Calculated properties

According to r2SCAN, VMnNiPt (Pmmm) has an unscreened Drude ħω_p of 3.86 eV, a lowest of the three principal unscreened plasma energies of 3.60 eV, a lowest bulk plasmon energy of 11.59 eV, an αs (opaque sample) of 40 %, a visible light transmission (VLT) through a 10 nm film of 9 % and a hyperbolic window width of 0.00 eV.
According to r2SCAN, MgSc3Zr2N6 (C2/m, No. 12) has an unscreened Drude ħω_p of 4.06 eV, a lowest of the three principal unscreened plasma energies of 3.41 eV, a lowest bulk plasmon energy of 1.55 eV, an interband threshold energy Eib of 2.46 eV, a spectral width of the transmission window above the plasmon of 0.91 eV and an αs (opaque sample) of 60 %.
According to r2SCAN, V2Ni9As (P4/mmm, No. 123) has an unscreened Drude ħω_p of 2.39 eV, a lowest of the three principal unscreened plasma energies of 1.72 eV, a lowest bulk plasmon energy of 15.90 eV, a plasmonic quality factor −ε1/ε2 at 633 nm of 0.17, an αs (opaque sample) of 35 % and a visible light transmission (VLT) through a 10 nm film of 12 %.
According to r2SCAN, La6C2NF3 (C2/m) has an unscreened Drude ħω_p of 3.93 eV, a lowest of the three principal unscreened plasma energies of 3.08 eV, a lowest bulk plasmon energy of 10.35 eV, an αs (opaque sample) of 51 %, a visible light transmission (VLT) through a 10 nm film of 68 % and a hyperbolic window width of 0.00 eV.
According to r2SCAN+rVV10, La2YZrO (P4/mmm, No. 123) has an unscreened Drude ħω_p of 3.14 eV, a lowest bulk plasmon energy of 9.60 eV, a plasmonic quality factor −ε1/ε2 at 633 nm of 0.54, an αs (opaque sample) of 35 %, a visible light transmission (VLT) through a 10 nm film of 26 % and a hyperbolic window width of 0.00 eV.
According to r2SCAN, ZrTi3N4 (Pm-3m) has an unscreened Drude ħω_p of 7.57 eV, a lowest bulk plasmon energy of 2.70 eV, a spectral width of the transmission window above the plasmon of 0.00 eV, a plasmonic quality factor −ε1/ε2 at 633 nm of 4.1, an αs (opaque sample) of 23 % and a visible light transmission (VLT) through a 10 nm film of 74 %.
At the r2SCAN level, Ho5In3 (I4/mcm) shows an unscreened Drude ħω_p of 2.40 eV, a lowest of the three principal unscreened plasma energies of 1.85 eV, a lowest bulk plasmon energy of 12.91 eV, a plasmonic quality factor −ε1/ε2 at 633 nm of 0.03, an αs (opaque sample) of 45 % and a visible light transmission (VLT) through a 10 nm film of 32 %.
At the r2SCAN level, NiPd3P2 (Ibam) shows an unscreened Drude ħω_p of 4.05 eV, a lowest of the three principal unscreened plasma energies of 3.44 eV, a lowest bulk plasmon energy of 17.79 eV, a plasmonic quality factor −ε1/ε2 at 633 nm of 0.10, an αs (opaque sample) of 44 % and a visible light transmission (VLT) through a 10 nm film of 38 %.